First-principles data

When AgCu2Sn4 (space group No. 166) is calculated with PET-MAD-S 1.6 (machine-learned potential), the C44 is 29.76 GPa, the νH is 0.330, the polycrystalline longitudinal elastic wave velocity vl is 3.706 km s⁻¹, the shear sound speed (polycrystalline) is 1.867 km s⁻¹ and the Debye temperature from elastic wave velocities is 224.3 K.
When WRh5 (space group P-62m) is calculated with MACE-MPA-0 (machine-learned potential), the C44 is 112.9 GPa, the νH is 0.300, the polycrystalline longitudinal elastic wave velocity vl is 5.915 km s⁻¹, the shear sound speed (polycrystalline) is 3.160 km s⁻¹ and the Debye temperature from elastic wave velocities is 433.1 K.
We ran PET-MAD-S 1.6+D3(BJ) (machine-learned potential) on ordered Cd0.5Zn0.5Si0.5Ge0.5As2 (space group No. 82) and found that its C44 is 46.81 GPa, its highest phonon frequency at q = 0 for the cell used in the calculation is 368.2 cm^-1, its excess enthalpy over a mechanical mixture of I-4 CdZnSi2As4 and I-4 CdZnGe2As4 is 1.356 meV/atom, its νH is 0.276, its polycrystalline longitudinal elastic wave velocity vl is 4.668 km s⁻¹ and its shear sound speed (polycrystalline) is 2.595 km s⁻¹.
When Pt2Ag7 (space group No. 189) is calculated with EAM (force field), the C44 is 23.70 GPa, the highest phonon frequency at q = 0 for the cell used in the calculation is 173.9 cm^-1, the νH is 0.365, the polycrystalline longitudinal elastic wave velocity vl is 3.639 km s⁻¹, the shear sound speed (polycrystalline) is 1.679 km s⁻¹ and the Debye temperature from elastic wave velocities is 221.3 K.
When LaScMn6Rh6P8 (space group No. 187) is calculated with PET-OMat-S (machine-learned potential), the C44 is 91.04 GPa, the highest phonon frequency at q = 0 for the cell used in the calculation is 424.6 cm^-1, the excess enthalpy over a mechanical mixture of P-6m2 ScMn3Rh3P4 and P-6m2 LaMn3Rh3P4 is 2.351 meV/atom, the νH is 0.242, the polycrystalline longitudinal elastic wave velocity vl is 5.621 km s⁻¹ and the shear sound speed (polycrystalline) is 3.279 km s⁻¹.
We ran MACE-MPA-0 (machine-learned potential) on CrMoCN (space group No. 156) and found that its C44 is 142.2 GPa, its νH is 0.312, its polycrystalline longitudinal elastic wave velocity vl is 8.602 km s⁻¹, its shear sound speed (polycrystalline) is 4.494 km s⁻¹ and its Debye temperature from elastic wave velocities is 713.9 K.
When Mg6MnGa2 (space group No. 189) is calculated with SevenNet-0 (machine-learned potential) (remark: not the ground state), the C44 is 11.27 GPa, the νH is 0.346, the polycrystalline longitudinal elastic wave velocity vl is 4.298 km s⁻¹, the shear sound speed (polycrystalline) is 2.087 km s⁻¹ and the Debye temperature from elastic wave velocities is 259.1 K.
We ran Stillinger-Weber (force field) on ordered Cd0.25Hg0.75Se (space group No. 121) and found that its C44 is 25.70 GPa, its νH is 0.318, its polycrystalline longitudinal elastic wave velocity vl is 3.255 km s⁻¹, its shear sound speed (polycrystalline) is 1.680 km s⁻¹ and its Debye temperature from elastic wave velocities is 184.4 K.
When LaPtAuGa2 (space group P4/nmm) is calculated with PBEsol, the C44 is 38.22 GPa, the νH is 0.394, the polycrystalline longitudinal elastic wave velocity vl is 3.715 km s⁻¹, the shear sound speed (polycrystalline) is 1.555 km s⁻¹ and the Debye temperature from elastic wave velocities is 193.7 K.
When RbAgHgSe2 (space group I-4m2) is calculated with HSE06, the C44 is 5.99 GPa, the νH is 0.324, the polycrystalline longitudinal elastic wave velocity vl is 2.384 km s⁻¹, the shear sound speed (polycrystalline) is 1.217 km s⁻¹ and the Debye temperature from elastic wave velocities is 133.2 K.
Experimentally, CdSnO3 (perovskite structure, Pnma) has a longitudinal speed of sound of 6.33 km/s (polycrystal) and a transverse speed of sound of 3.38 km/s (polycrystal). When ilmenite CdSnO3 is calculated with SevenNet-0 (machine-learned potential), the C44 is 27.96 GPa, the νH is 0.365, the polycrystalline longitudinal elastic wave velocity vl is 5.213 km s⁻¹, the shear sound speed (polycrystalline) is 2.404 km s⁻¹ and the Debye temperature from elastic wave velocities is 337.8 K.
We ran PET-OMat-S (machine-learned potential) on Ru3Ni3GeSi2 (space group No. 189) and found that its C44 is 95.32 GPa, its highest phonon frequency at q = 0 for the cell used in the calculation is 411.4 cm^-1, its νH is 0.335, its polycrystalline longitudinal elastic wave velocity vl is 6.090 km s⁻¹, its shear sound speed (polycrystalline) is 3.038 km s⁻¹ and its Debye temperature from elastic wave velocities is 437.9 K.
When MnFe3Ni2 (space group P4mm) is calculated with r²SCAN (remark: doubtful: it relaxed to a cell whose proportions differ from the given one's by over 8%), the C44 is -338.0 GPa and the highest spin moment of any atom is 3.663 μ_B.
When Ba2Sr7 (space group No. 164) is calculated with MACE-MPA-0 (machine-learned potential), the C44 is 4.19 GPa, the νH is 0.332, the polycrystalline longitudinal elastic wave velocity vl is 2.401 km s⁻¹, the shear sound speed (polycrystalline) is 1.205 km s⁻¹ and the Debye temperature from elastic wave velocities is 105.1 K.
When BaIn2Ga2 (space group No. 139) is calculated with MACE-MPA-0 (machine-learned potential), the C44 is 25.95 GPa, the νH is 0.267, the polycrystalline longitudinal elastic wave velocity vl is 3.147 km s⁻¹, the shear sound speed (polycrystalline) is 1.774 km s⁻¹ and the Debye temperature from elastic wave velocities is 196.6 K.
We ran EAM (force field) on ordered W2.5Mo0.5Ni (space group No. 115) and found that its C44 is 80.63 GPa, its highest phonon frequency at q = 0 for the cell used in the calculation is 346.0 cm^-1, its νH is 0.311, its polycrystalline longitudinal elastic wave velocity vl is 5.172 km s⁻¹, its shear sound speed (polycrystalline) is 2.706 km s⁻¹ and its Debye temperature from elastic wave velocities is 361.6 K.